DFT results

Crystal & System & Functional & Remark & Result \\
\hline
gaseous Ni(OH)(Me-amd)⁺ & quartet, cation of: (N,N'-dimethylacetamidinato)(hydroxo)nickel & ωB97X-D3(BJ) & a ground state's spin is unsure & zero-point energy 3.894 eV \\
gaseous IrCl2 & name: iridium dichloride & ωB97X-D3(BJ) & - & zero-point energy 0.061 eV \\
gaseous SiCl2Br & name: bromodichlorosilyl radical & ωB97X-D3(BJ) & - & zero-point energy 0.129 eV \\
gaseous AlH3(NCMe)⁺ & doublet, cation of: (acetonitrile)trihydridoaluminium & ωB97X-D3(BJ) & - & zero-point energy 1.782 eV \\
gaseous Mo(C4H6) & name: (butadiene)molybdenum & ωB97X-D3(BJ) & a ground state's spin is unsure & zero-point energy 2.343 eV \\
gaseous GaMe2(O2CH)⁻ & doublet, rearranged, anion of: (formato)dimethylgallium & ωB97X-D3(BJ) & - & zero-point energy 2.542 eV \\
gaseous Ta(NtBu)(NEt2)⁻ & doublet, anion of: (tert-butylimido)(diethylamido)tantalum & ωB97X-D3(BJ) & - & zero-point energy 7.176 eV \\
gaseous ZrFCl⁺ & doublet, cation of: chlorofluorozirconium & ωB97X-D3(BJ) & - & zero-point energy 0.082 eV \\
gaseous InF2(OH)⁻ & doublet, anion of: difluoro(hydroxo)indium & ωB97X-D3(BJ) & - & zero-point energy 0.416 eV; lowest harmonic wavenumber 119 cm-1; highest harmonic wavenumber 3864 cm-1 \\
gaseous AlMe(OMe)⁻ & singlet, anion of: methoxo(methyl)aluminium & ωB97X-D3(BJ) & - & zero-point energy 2.049 eV \\
gaseous WF3(OH)⁻ & doublet, anion of: trifluoro(hydroxo)tungsten & ωB97X-D3(BJ) & - & zero-point energy 0.503 eV; lowest harmonic wavenumber 110 cm-1; highest harmonic wavenumber 3923 cm-1 \\
gaseous SeMe(SiH3)⁺ & doublet, cation of: methyl(silyl)selenium & ωB97X-D3(BJ) & - & zero-point energy 1.706 eV \\
gaseous TaCl2Br & name: bromodichlorotantalum & ωB97X-D3(BJ) & a ground state's spin is unsure & zero-point energy 0.079 eV \\
gaseous TaO(NH2)3 & name: triamidooxotantalum & ωB97X-D3(BJ) & - & zero-point energy 2.131 eV \\
gaseous Cu(C2H4)⁺ & singlet, cation of: (ethylene)copper & ωB97X-D3(BJ) & - & zero-point energy 1.460 eV; lowest harmonic wavenumber 272 cm-1; highest harmonic wavenumber 3250 cm-1 \\
gaseous SiHFClI⁻ & doublet, anion of: chlorofluoroiodosilane & ωB97X-D3(BJ) & - & zero-point energy 0.346 eV; lowest harmonic wavenumber 100 cm-1; highest harmonic wavenumber 2147 cm-1 \\